Relaxed structures from a DFT study of SiMe4 adsorbed on Si0.5Ge0.5(100), with OH on each dimer's Si and H on its Ge, on alternate sides of the row

They can include metastable forms and reference structures, such as a clean host or a free molecule. Learned potentials proposed many of the starting structures, and made any amorphous part.

A slab (C4Ge28H36O4Si29), relaxed in r2SCAN+rVV10 with the first 32 atoms held:
101
Lattice="11.0667 0 0 0 11.0667 0 0 0 32" pbc="T T F"
H 3.598 0.842 5.015
H 9.121 0.841 5.006
H 4.704 1.916 5.021
H 10.257 1.954 5.036
H 0.807 3.582 5.037
H 6.372 3.599 5.017
H 1.93 4.685 5.029
H 7.483 4.721 5.046
H 9.133 6.326 5.044
H 3.584 6.371 5
H 4.724 7.489 5.036
H 10.237 7.505 5.044
H 0.831 9.102 5.049
H 6.342 9.119 5.042
H 1.928 10.234 5.017
H 7.467 10.225 5.018
Ge 2.767 0 5.959
Ge 8.3 0 5.959
Si 0 2.767 5.959
Ge 5.533 2.767 5.959
Ge 2.767 5.533 5.959
Si 8.3 5.533 5.959
Si 0 8.3 5.959
Si 5.533 8.3 5.959
Si 1.383 1.383 7.343
Ge 6.917 1.383 7.343
Si 4.15 4.15 7.343
Ge 9.683 4.15 7.343
Si 1.383 6.917 7.343
Si 6.917 6.917 7.343
Ge 4.15 9.683 7.343
Ge 9.683 9.683 7.343
Si 2.723 2.809 8.673
Si 0.048 5.517 8.703
Ge 5.535 5.531 8.722
Ge 2.754 8.277 8.742
Si 8.257 8.306 8.687
Si 5.547 11.05 8.715
Ge 0.002 0.04 8.763
Ge 8.333 2.738 8.786
Ge 4.114 1.387 9.986
Ge 9.665 6.909 9.988
Si 1.367 4.132 10.129
Si 6.936 4.159 10.062
Si 1.399 9.695 10.066
Si 9.717 1.394 10.224
Ge 4.162 6.917 10.219
Ge 6.905 9.669 10.166
Ge 5.53 2.776 11.372
Si 8.283 5.546 11.354
Ge 11.053 8.322 11.384
Si 2.774 11.054 11.363
Si 0.037 2.766 11.564
Ge 2.725 5.494 11.614
Si 5.537 8.305 11.633
Ge 8.34 11.059 11.63
Si 1.45 1.293 12.811
Ge 9.651 4.247 12.837
Si 6.986 6.843 12.837
Si 4.086 9.764 12.844
Ge 6.823 1.421 12.93
Ge 1.293 6.979 12.949
Si 9.764 9.611 12.925
Ge 4.221 4.089 12.957
Si 4.994 0.44 14.131
Ge 3.258 2.176 14.132
Ge 7.796 3.31 14.119
Si 6.083 5.069 14.12
Ge 8.789 7.777 14.124
Ge 2.258 8.888 14.127
Si 0.487 10.61 14.081
Si 10.531 6.047 14.161
H 8.239 2.95 15.543
O 0.015 0 15.607
H 2.825 2.504 15.577
H 8.356 8.139 15.555
H 2.663 8.548 15.574
O 5.787 5.464 15.711
O 10.977 5.635 15.699
O 5.338 10.971 15.66
H 5.235 6.238 15.858
H 0.64 0.541 16.097
H 5.655 0.57 16.283
H 10.27 5.391 16.309
H 5.855 2.918 16.794
H 8.076 5.169 16.97
H 7.061 1.738 17.365
H 9.242 3.947 17.544
C 6.306 2.463 17.681
C 8.475 4.664 17.854
H 5.524 1.937 18.238
H 5.341 5.489 18.399
H 8.942 5.411 18.502
Si 7.09 3.782 18.769
C 5.787 5.021 19.278
H 4.986 4.543 19.846
H 6.211 5.811 19.902
H 8.569 2.214 20.013
C 7.808 2.95 20.285
H 7.034 2.428 20.853
H 8.275 3.677 20.953

A slab (C4Ge28H36O4Si29), relaxed in r2SCAN+rVV10 with the first 32 atoms held:
101
Lattice="11.0667 0 0 0 11.0667 0 0 0 32" pbc="T T F"
H 3.598 0.842 5.015
H 9.121 0.841 5.006
H 4.704 1.916 5.021
H 10.257 1.954 5.036
H 0.807 3.582 5.037
H 6.372 3.599 5.017
H 1.93 4.685 5.029
H 7.483 4.721 5.046
H 9.133 6.326 5.044
H 3.584 6.371 5
H 4.724 7.489 5.036
H 10.237 7.505 5.044
H 0.831 9.102 5.049
H 6.342 9.119 5.042
H 1.928 10.234 5.017
H 7.467 10.225 5.018
Ge 2.767 0 5.959
Ge 8.3 0 5.959
Si 0 2.767 5.959
Ge 5.533 2.767 5.959
Ge 2.767 5.533 5.959
Si 8.3 5.533 5.959
Si 0 8.3 5.959
Si 5.533 8.3 5.959
Si 1.383 1.383 7.343
Ge 6.917 1.383 7.343
Si 4.15 4.15 7.343
Ge 9.683 4.15 7.343
Si 1.383 6.917 7.343
Si 6.917 6.917 7.343
Ge 4.15 9.683 7.343
Ge 9.683 9.683 7.343
Si 2.723 2.808 8.674
Si 0.045 5.518 8.704
Ge 5.538 5.53 8.722
Ge 2.756 8.275 8.74
Si 8.257 8.304 8.69
Si 5.547 11.049 8.716
Ge -0.001 0.043 8.761
Ge 8.334 2.739 8.785
Ge 4.115 1.388 9.988
Ge 9.66 6.904 9.996
Si 1.364 4.131 10.129
Si 6.94 4.16 10.064
Si 1.397 9.695 10.056
Si 9.714 1.396 10.226
Ge 4.166 6.917 10.216
Ge 6.907 9.669 10.167
Ge 5.54 2.774 11.371
Si 8.28 5.54 11.372
Ge 11.052 8.328 11.376
Si 2.767 11.052 11.355
Si 0.033 2.766 11.57
Ge 2.729 5.493 11.604
Si 5.54 8.304 11.634
Ge 8.338 11.062 11.635
Si 1.442 1.284 12.807
Si 4.088 9.769 12.833
Ge 6.829 1.429 12.944
Ge 4.23 4.096 12.94
Ge 9.636 4.225 12.863
Si 6.984 6.845 12.853
Ge 1.292 6.978 12.928
Si 9.772 9.617 12.923
Si 4.974 0.467 14.119
Ge 3.239 2.195 14.104
Si 6.064 5.091 14.139
Si 10.532 6.032 14.143
Ge 8.802 7.781 14.122
Ge 2.266 8.881 14.111
Si 0.497 10.598 14.093
Ge 7.771 3.32 14.165
H 2.777 2.561 15.52
H 8.174 2.977 15.61
H 8.38 8.15 15.556
H 2.663 8.542 15.562
O 0.036 11.003 15.632
O 5.276 0.084 15.712
O 10.883 5.498 15.674
O 5.713 5.634 15.663
H 5.885 10.422 15.863
H 0.724 0.27 16.22
H 5.437 4.963 16.299
H 0.175 6.149 16.283
H 5.16 2.633 16.795
H 2.932 0.384 16.963
H 3.939 3.816 17.32
H 1.758 1.608 17.519
C 4.691 3.1 17.665
C 2.525 0.896 17.839
H 5.459 3.639 18.228
H 5.648 0.084 18.437
H 2.054 0.152 18.488
Si 3.894 1.795 18.761
C 5.197 0.571 19.304
H 5.995 1.064 19.864
H 4.773 10.861 19.945
H 2.384 3.368 19.958
C 3.149 2.645 20.253
H 3.909 3.183 20.824
H 2.679 1.924 20.926

A slab (C4Ge28H36O4Si29), relaxed in r2SCAN+rVV10 with the first 32 atoms held:
101
Lattice="11.0667 0 0 0 11.0667 0 0 0 32" pbc="T T F"
H 3.598 0.842 5.015
H 9.121 0.841 5.006
H 4.704 1.916 5.021
H 10.257 1.954 5.036
H 0.807 3.582 5.037
H 6.372 3.599 5.017
H 1.93 4.685 5.029
H 7.483 4.721 5.046
H 9.133 6.326 5.044
H 3.584 6.371 5
H 4.724 7.489 5.036
H 10.237 7.505 5.044
H 0.831 9.102 5.049
H 6.342 9.119 5.042
H 1.928 10.234 5.017
H 7.467 10.225 5.018
Ge 2.767 0 5.959
Ge 8.3 0 5.959
Si 0 2.767 5.959
Ge 5.533 2.767 5.959
Ge 2.767 5.533 5.959
Si 8.3 5.533 5.959
Si 0 8.3 5.959
Si 5.533 8.3 5.959
Si 1.383 1.383 7.343
Ge 6.917 1.383 7.343
Si 4.15 4.15 7.343
Ge 9.683 4.15 7.343
Si 1.383 6.917 7.343
Si 6.917 6.917 7.343
Ge 4.15 9.683 7.343
Ge 9.683 9.683 7.343
Si 2.723 2.809 8.675
Si 0.049 5.517 8.701
Ge 5.538 5.529 8.723
Ge 2.755 8.273 8.739
Si 8.257 8.306 8.689
Si 5.547 11.053 8.714
Ge 0 0.042 8.762
Ge 8.331 2.737 8.786
Ge 4.118 1.391 9.991
Ge 9.666 6.905 9.988
Si 1.363 4.132 10.13
Si 6.937 4.157 10.068
Si 1.399 9.693 10.057
Si 9.713 1.395 10.225
Ge 4.164 6.915 10.216
Ge 6.906 9.675 10.165
Ge 5.533 2.78 11.386
Si 8.296 5.533 11.36
Ge 11.05 8.327 11.377
Si 2.776 11.045 11.353
Ge 8.335 -0.001 11.637
Si 0.029 2.768 11.566
Ge 2.724 5.496 11.61
Si 5.539 8.308 11.626
Si 1.443 1.28 12.787
Si 6.991 6.844 12.815
Si 4.088 9.76 12.842
Ge 9.65 4.238 12.871
Ge 1.293 6.985 12.936
Si 9.763 9.612 12.922
Ge 6.829 1.435 12.951
Ge 4.209 4.092 12.964
Si 4.993 0.438 14.125
Ge 3.242 2.16 14.107
Si 6.058 5.103 14.109
Ge 8.788 7.775 14.118
Ge 2.261 8.885 14.124
Si 0.49 10.605 14.075
Ge 7.772 3.336 14.161
Si 10.534 6.059 14.166
H 2.762 2.462 15.539
H 8.345 8.133 15.548
O 0.018 0 15.598
H 8.164 3.003 15.612
O 5.63 5.604 15.639
H 2.657 8.54 15.571
O 10.838 5.701 15.75
O 5.329 10.972 15.659
H 0.673 5.474 16.005
H 6.105 6.375 15.964
H 0.638 0.545 16.09
H 5.604 0.578 16.291
H 3.141 5.218 16.365
H 5.33 3.113 16.761
H 1.89 4.113 16.987
C 2.632 4.868 17.266
H 4.204 1.909 17.428
C 4.852 2.754 17.676
H 2.112 5.712 17.729
H 5.643 5.841 18.311
H 5.633 2.399 18.355
Si 3.858 4.129 18.485
C 5.017 5.453 19.115
H 4.466 6.291 19.548
H 2.204 2.631 19.586
C 2.895 3.408 19.921
H 5.679 5.057 19.889
H 2.306 4.176 20.427
H 3.561 2.961 20.663

A slab (C4Ge28H36O4Si29), relaxed in r2SCAN+rVV10 with the first 32 atoms held:
101
Lattice="11.0667 0 0 0 11.0667 0 0 0 32" pbc="T T F"
H 3.598 0.842 5.015
H 9.121 0.841 5.006
H 4.704 1.916 5.021
H 10.257 1.954 5.036
H 0.807 3.582 5.037
H 6.372 3.599 5.017
H 1.93 4.685 5.029
H 7.483 4.721 5.046
H 9.133 6.326 5.044
H 3.584 6.371 5
H 4.724 7.489 5.036
H 10.237 7.505 5.044
H 0.831 9.102 5.049
H 6.342 9.119 5.042
H 1.928 10.234 5.017
H 7.467 10.225 5.018
Ge 2.767 0 5.959
Ge 8.3 0 5.959
Si 0 2.767 5.959
Ge 5.533 2.767 5.959
Ge 2.767 5.533 5.959
Si 8.3 5.533 5.959
Si 0 8.3 5.959
Si 5.533 8.3 5.959
Si 1.383 1.383 7.343
Ge 6.917 1.383 7.343
Si 4.15 4.15 7.343
Ge 9.683 4.15 7.343
Si 1.383 6.917 7.343
Si 6.917 6.917 7.343
Ge 4.15 9.683 7.343
Ge 9.683 9.683 7.343
Si 2.723 2.808 8.675
Si 0.049 5.517 8.701
Ge 5.539 5.528 8.723
Ge 2.755 8.273 8.739
Si 8.257 8.306 8.689
Si 5.547 11.053 8.714
Ge 0 0.042 8.762
Ge 8.331 2.737 8.786
Ge 4.118 1.391 9.99
Ge 9.666 6.904 9.988
Si 1.363 4.131 10.13
Si 6.937 4.157 10.068
Si 1.398 9.693 10.057
Si 9.713 1.395 10.225
Ge 4.165 6.915 10.216
Ge 6.906 9.675 10.165
Ge 5.533 2.779 11.385
Si 8.297 5.533 11.36
Ge 11.05 8.327 11.377
Si 2.776 11.045 11.352
Si 0.029 2.768 11.567
Ge 2.724 5.495 11.61
Si 5.539 8.308 11.626
Ge 8.335 11.065 11.638
Si 1.443 1.279 12.786
Si 6.992 6.844 12.815
Si 4.087 9.76 12.84
Ge 9.65 4.237 12.872
Ge 1.293 6.984 12.936
Si 9.763 9.611 12.923
Ge 6.83 1.435 12.951
Ge 4.207 4.09 12.962
Si 4.994 0.436 14.124
Ge 3.242 2.159 14.107
Si 6.053 5.105 14.107
Ge 8.789 7.773 14.12
Ge 2.261 8.885 14.124
Si 0.491 10.604 14.075
Ge 7.77 3.338 14.162
Si 10.536 6.057 14.168
H 2.761 2.462 15.538
H 8.345 8.132 15.549
O 0.018 0.001 15.598
H 8.161 3.005 15.613
O 5.617 5.608 15.634
H 2.659 8.539 15.57
O 5.331 10.966 15.655
O 10.842 5.7 15.751
H 0.673 5.457 16.004
H 6.097 6.373 15.965
H 0.638 0.548 16.088
H 5.616 0.568 16.286
H 3.101 5.192 16.4
H 5.33 3.127 16.724
H 1.877 4.066 17.04
C 2.615 4.827 17.309
H 4.244 1.897 17.412
C 4.883 2.752 17.649
H 2.094 5.662 17.788
H 5.688 2.409 18.305
H 5.602 5.875 18.29
Si 3.882 4.1 18.493
C 5.024 5.446 19.109
H 2.292 2.554 19.624
H 4.464 6.254 19.586
H 5.73 5.053 19.845
C 2.973 3.345 19.947
H 2.381 4.094 20.478
H 3.671 2.906 20.665
